DFT results

crystal & space group & functional & ε_∞ & refractive index n & refractive index anisotropy (Δn) & sub-gap reflectivity R & α_el [Å³ per formula unit] \\
\hline
Sr4CuZnW2O12 & P4/m & DFT-HSE06 & 4.28 & 2.07 & 0.042 & 0.121 & 31.0 \\